r2SCAN+rVV10 run on KLaP2Se6 [P2_1] finished: density = 4.36 g/cm³, energy above competing phases = 5 meV/atom, cohesive energy = 3.86 eV/atom